Calculated properties

compound & symmetry & theory & remark & result \\
\hline
tetragonal YNbSi & P4/nmm, No. 129 & DFT-PBEsol & the magnetic order is undecided & largest site-resolved magnetic moment 0.16 μ_B; volume magnetization μ0M 0.10 T; Fermi-level spin polarization magnitude 4 %; magnetic energy difference ΔE = E_other − EFM (lowest-energy other order) 2 meV per magnetic atom \\
rhombohedral Sr2FePdO6 & R-3, No. 148 & DFT-r2SCAN & - & largest site-resolved magnetic moment 3.00 μ_B; volume magnetization μ0M 0.00 T; Fermi-level spin polarization magnitude 0.00 %; magnetic energy difference ΔE = E_other − EFM (lowest-energy other order) -18 meV per magnetic atom \\
MnAlGeO5 & Pnnm & r2SCAN+U & - & largest site-resolved magnetic moment 3.30 μ_B; volume magnetization μ0M 0.00 T; magnetic energy difference ΔE = E_other − EFM (lowest-energy other order) -46 meV per magnetic atom \\
triclinic Zr11VO24 & P1, No. 1 & DFT-r2SCAN & the magnetic order is undecided & largest site-resolved magnetic moment 0.75 μ_B; volume magnetization μ0M 0.03 T; magnetic energy difference ΔE = E_other − EFM (lowest-energy other order) 0.0 meV per magnetic atom \\
rhombohedral ZrTi4N2 & R-3m, No. 166 & DFT-r2SCAN & the magnetic order is undecided & largest site-resolved magnetic moment 0.24 μ_B; volume magnetization μ0M 0.00 T; Fermi-level spin polarization magnitude 0.00 %; magnetic energy difference ΔE = E_other − EFM (lowest-energy other order) 0.0 meV per magnetic atom \\
trigonal Ga4Cr2O9 & P-3c1, No. 165 & DFT-r2SCAN & - & largest site-resolved magnetic moment 2.39 μ_B; volume magnetization μ0M 0.00 T; magnetic energy difference ΔE = E_other − EFM (lowest-energy other order) -28 meV per magnetic atom \\
GdZnAsO & P4/nmm & DFT-r2SCAN & - & largest site-resolved magnetic moment 6.85 μ_B; volume magnetization μ0M 0.00 T; magnetic energy difference ΔE = E_other − EFM (lowest-energy other order) -5 meV per magnetic atom \\
orthorhombic Mn2Pt5Ga & Cmmm, No. 65 & DFT-r2SCAN & - & largest site-resolved magnetic moment 4.12 μ_B; volume magnetization μ0M 0.90 T; Fermi-level spin polarization magnitude 33 %; magnetic energy difference ΔE = E_other − EFM (lowest-energy other order) 9 meV per magnetic atom \\
triclinic CrNb(P2O7)2 & P1, No. 1 & r2SCAN+U & the magnetic order is undecided & largest site-resolved magnetic moment 2.43 μ_B; volume magnetization μ0M 0.13 T; magnetic energy difference ΔE = E_other − EFM (lowest-energy other order) 0.0 meV per magnetic atom \\
tetragonal Sr2MnSbO6 & I4/m, No. 87 & DFT-r2SCAN & the magnetic order is undecided & largest site-resolved magnetic moment 3.26 μ_B; volume magnetization μ0M 0.37 T; magnetic energy difference ΔE = E_other − EFM (lowest-energy other order) 3 meV per magnetic atom \\
orthorhombic CdNpO4 & Cmmm, No. 65 & DFT-r2SCAN & - & largest site-resolved magnetic moment 0.94 μ_B; volume magnetization μ0M 0.00 T; magnetic energy difference ΔE = E_other − EFM (lowest-energy other order) -7 meV per magnetic atom \\
PaCo12B6 & R-3m & DFT-r2SCAN & - & largest site-resolved magnetic moment 1.34 μ_B; volume magnetization μ0M 0.55 T; Fermi-level spin polarization magnitude 10 % \\
tetragonal PdPt4 & I4/m, No. 87 & DFT-r2SCAN & the magnetic order is undecided & largest site-resolved magnetic moment 0.20 μ_B; volume magnetization μ0M 0.14 T; Fermi-level spin polarization magnitude 6 %; magnetic energy difference ΔE = E_other − EFM (lowest-energy other order) 0.0 meV per magnetic atom \\
monoclinic Fe6Ga & C2/m, No. 12 & DFT-r2SCAN & - & largest site-resolved magnetic moment 2.71 μ_B; volume magnetization μ0M 2.14 T; Fermi-level spin polarization magnitude 31 %; magnetic energy difference ΔE = E_other − EFM (lowest-energy other order) 107 meV per magnetic atom \\
Zr2Co2Zn & Immm & r2SCAN+rVV10 & - & largest site-resolved magnetic moment 0.91 μ_B; volume magnetization μ0M 0.00 T; Fermi-level spin polarization magnitude 0.00 %; magnetic energy difference ΔE = E_other − EFM (lowest-energy other order) -6 meV per magnetic atom \\
orthorhombic Na3Pd2O4 & Cmcm, No. 63 & DFT-r2SCAN & - & largest site-resolved magnetic moment 0.25 μ_B; volume magnetization μ0M 0.00 T; magnetic energy difference ΔE = E_other − EFM (lowest-energy other order) -2 meV per magnetic atom \\
tetragonal RuO2 & I41/amd, No. 141 & DFT-r2SCAN & - & largest site-resolved magnetic moment 0.78 μ_B; volume magnetization μ0M 0.00 T; Fermi-level spin polarization magnitude 0.00 %; magnetic energy difference ΔE = E_other − EFM (lowest-energy other order) -43 meV per magnetic atom \\
Bi12ZnO20 & I23 & DFT-r2SCAN & the magnetic order is undecided & largest site-resolved magnetic moment 0.12 μ_B; volume magnetization μ0M 0.04 T; Fermi-level spin polarization magnitude 56 %; magnetic energy difference ΔE = E_other − EFM (lowest-energy other order) 2 meV per magnetic atom \\
V8Ga & I4/mmm & DFT-r2SCAN & - & largest site-resolved magnetic moment 0.80 μ_B; volume magnetization μ0M 0.00 T; Fermi-level spin polarization magnitude 0.00 %; magnetic energy difference ΔE = E_other − EFM (lowest-energy other order) -11 meV per magnetic atom \\
orthorhombic LiGdCuTe4 & Pmm2, No. 25 & DFT-r2SCAN & the magnetic order is undecided & largest site-resolved magnetic moment 7.05 μ_B; volume magnetization μ0M 0.00 T; Fermi-level spin polarization magnitude 0.00 %; magnetic energy difference ΔE = E_other − EFM (lowest-energy other order) -7 meV per magnetic atom \\
Mn2Al & I4/mmm & r2SCAN+rVV10 & - & largest site-resolved magnetic moment 3.07 μ_B; volume magnetization μ0M 0.00 T; Fermi-level spin polarization magnitude 0.00 %; magnetic energy difference ΔE = E_other − EFM (lowest-energy other order) -50 meV per magnetic atom \\
orthorhombic TmMnGe & Pnma, No. 62 & DFT-r2SCAN & 4f moments left out & largest site-resolved magnetic moment 3.80 μ_B; volume magnetization μ0M 0.00 T; Fermi-level spin polarization magnitude 0.00 %; magnetic energy difference ΔE = E_other − EFM (lowest-energy other order) -78 meV per magnetic atom \\
tetragonal Fe4CoSi & P4/mmm, No. 123 & DFT-r2SCAN & - & largest site-resolved magnetic moment 2.94 μ_B; volume magnetization μ0M 0.00 T; Fermi-level spin polarization magnitude 0.00 %; magnetic energy difference ΔE = E_other − EFM (lowest-energy other order) -14 meV per magnetic atom \\
rhombohedral In3CrO6 & R-3, No. 148 & r2SCAN+U & the magnetic order is undecided & largest site-resolved magnetic moment 2.48 μ_B; volume magnetization μ0M 0.00 T; magnetic energy difference ΔE = E_other − EFM (lowest-energy other order) -2 meV per magnetic atom \\
trigonal Tl2MoF6 & P-3m1, No. 164 & r2SCAN+U & the magnetic order is undecided & largest site-resolved magnetic moment 1.12 μ_B; volume magnetization μ0M 0.16 T; magnetic energy difference ΔE = E_other − EFM (lowest-energy other order) 0.0 meV per magnetic atom \\
monoclinic Ca2FePdO6 & P21/c, No. 14 & r2SCAN+U & - & largest site-resolved magnetic moment 3.57 μ_B; volume magnetization μ0M 0.00 T; Fermi-level spin polarization magnitude 0.00 %; magnetic energy difference ΔE = E_other − EFM (lowest-energy other order) -47 meV per magnetic atom \\
orthorhombic LaO(O2) & Cmcm, No. 63 & r2SCANh & the magnetic order is undecided & largest site-resolved magnetic moment 0.34 μ_B; volume magnetization μ0M 0.00 T; magnetic energy difference ΔE = E_other − EFM (lowest-energy other order) -1 meV per magnetic atom \\
hexagonal V2GaN & P63/mmc, No. 194 & DFT-r2SCAN & - & largest site-resolved magnetic moment 0.82 μ_B; volume magnetization μ0M 0.00 T; Fermi-level spin polarization magnitude 0.00 %; magnetic energy difference ΔE = E_other − EFM (lowest-energy other order) -12 meV per magnetic atom \\
orthorhombic Rb2PtSb & Cmcm, No. 63 & r2SCAN+rVV10 & the magnetic order is undecided & largest site-resolved magnetic moment 0.15 μ_B; volume magnetization μ0M 0.05 T; Fermi-level spin polarization magnitude 40 % \\
Ce2BiN & P4/nmm & DFT-r2SCAN & the magnetic order is undecided & largest site-resolved magnetic moment 0.92 μ_B; volume magnetization μ0M 0.21 T; Fermi-level spin polarization magnitude 85 %; magnetic energy difference ΔE = E_other − EFM (lowest-energy other order) 3 meV per magnetic atom \\
Fe12O13 & P-1 & r2SCAN+U & - & largest site-resolved magnetic moment 3.90 μ_B; volume magnetization μ0M 0.00 T; magnetic energy difference ΔE = E_other − EFM (lowest-energy other order) -45 meV per magnetic atom \\
Tm2CuO4 & Cmce & r2SCAN+U & 4f moments left out & largest site-resolved magnetic moment 0.58 μ_B; volume magnetization μ0M 0.00 T; magnetic energy difference ΔE = E_other − EFM (lowest-energy other order) -155 meV per magnetic atom \\